{"formula": "calcium- and tin-codoped wurtzite AlN, with 12.5% and 12.5% of cation sites occupied, respectively", "case": "stress-free, one quasi-random Al36Ca6Sn6N48 cell, lowest unconstrained path found for polarization reversal in 48 formula units", "xc": "HSE06 on r2SCAN+rVV10 geometries", "remark": "not checked against measurements", "ferroelectric switching barrier [meV per formula unit]": 66.7}
{"formula": "beryllium- and germanium-codoped wurtzite GaN, with 12.5% and 12.5% of cation sites occupied, respectively", "case": "stress-free, one quasi-random Ga36Be6Ge6N48 cell, lowest unconstrained path found for polarization reversal in 48 formula units", "xc": "LDA", "remark": "not checked against measurements", "ferroelectric switching barrier [meV per formula unit]": 102.4}
{"formula": "wurtzite AlN with Be on 25% of the cation sites and Ti on 25% of the cation sites", "case": "stress-free, one quasi-random Al24Be12Ti12N48 cell, uniform polarization reversal through the layered hexagonal structure", "xc": "HSE06 on r2SCAN+rVV10 geometries", "remark": "not checked against measurements", "ferroelectric switching barrier [meV per formula unit]": 107.7}
{"formula": "wurtzite ZnO with Li on 16.7% of the cation sites and Al on 16.7% of the cation sites", "case": "stress-free, one quasi-random Zn32Li8Al8O48 cell, uniform polarization reversal through the layered hexagonal structure", "xc": "r2SCAN+rVV10", "remark": "not checked against measurements", "ferroelectric switching barrier [meV per formula unit]": 70.3, "energy of the switched state referenced to the as-built state, dopants staying on the same sites [meV per formula unit]": 3.7, "Psp (half the switching charge along c) [μC/cm²]": 86.9}
{"formula": "polar orthorhombic (Pca21) HfO2 with Ho on 12.5% of the cation sites and compensating vacancies on 3.12% of the O sites", "case": "stress-free, one quasi-random Hf28Ho4O62 cell, lowest unconstrained path found for polarization reversal in 32 formula units", "xc": "r2SCAN+rVV10", "remark": "not checked against measurements; its saddle is one of uniform reversal", "ferroelectric switching barrier [meV per formula unit]": 36.7}
{"formula": "polar orthorhombic Hf0.5Zr0.5O2 (space group Pca2₁)", "case": "(101) film at -1% biaxial strain, one quasi-random Hf16Zr16O64 cell, lowest unconstrained path found for polarization reversal in 32 formula units", "xc": "HSE06 on r2SCAN+rVV10 geometries", "remark": "not checked against measurements", "ferroelectric switching barrier [meV per formula unit]": 62.9}
{"formula": "wurtzite AlN with Zn on 16.7% of the cation sites and Ti on 16.7% of the cation sites", "case": "(0001) film at -2% biaxial strain, one quasi-random Al32Zn8Ti8N48 cell, lowest unconstrained path found for polarization reversal in 48 formula units", "xc": "r2SCAN+rVV10", "remark": "not checked against measurements", "ferroelectric switching barrier [meV per formula unit]": 92.2}
{"formula": "Mg-substituted wurtzite ZnS (25% cation-site substitution)", "case": "stress-free, one quasi-random Zn36Mg12S48 cell, uniform polarization reversal through the layered hexagonal structure", "xc": "r2SCAN+rVV10", "remark": "not checked against measurements", "ferroelectric switching barrier [meV per formula unit]": 277.3, "energy of the switched state referenced to the as-built state, dopants staying on the same sites [meV per formula unit]": 0.1}
{"formula": "wurtzite AlN with Mg on 16.7% of the cation sites and Zr on 16.7% of the cation sites", "case": "(0001) film at -2% biaxial strain, one quasi-random Al32Mg8Zr8N48 cell, uniform polarization reversal through the layered hexagonal structure", "xc": "PBEsol", "remark": "not checked against measurements", "ferroelectric switching barrier [meV per formula unit]": 357.4, "energy of the switched state referenced to the as-built state, dopants staying on the same sites [meV per formula unit]": -5.3, "Psp (half the switching charge along c) [μC/cm²]": 126.0}
{"formula": "wurtzite AlN with Li on 12.5% of the cation sites and Si on 25% of the cation sites", "case": "stress-free, one quasi-random Al30Si12Li6N48 cell, uniform polarization reversal through the layered hexagonal structure", "xc": "r²SCAN", "remark": "not checked against measurements", "ferroelectric switching barrier [meV per formula unit]": 238.7, "energy of the switched state referenced to the as-built state, dopants staying on the same sites [meV per formula unit]": 0.2, "Psp (half the switching charge along c) [μC/cm²]": 139.6}
{"formula": "polar orthorhombic (Pca21) HfO2 with La on 3.12% of the cation sites and P on 3.12% of the cation sites", "case": "stress-free, one quasi-random Hf30LaPO64 cell, uniform polarization reversal with oxygen crossing the cation planes, through Pbcm", "xc": "r²SCAN", "remark": "not checked against measurements", "ferroelectric switching barrier [meV per formula unit]": 181.2, "energy of the switched state referenced to the as-built state, dopants staying on the same sites [meV per formula unit]": 7.6, "Psp (half the switching charge along c) [μC/cm²]": 75.0}
{"formula": "w-Zn0.67Mg0.33O with Li at 8.33% of the metal sites and charge-balancing vacancies at 4.17% of the O sites", "case": "stress-free, one quasi-random Zn28Mg16Li4O46 cell, lowest unconstrained path found for polarization reversal in 48 formula units", "xc": "LDA", "remark": "not checked against measurements", "ferroelectric switching barrier [meV per formula unit]": 39.1}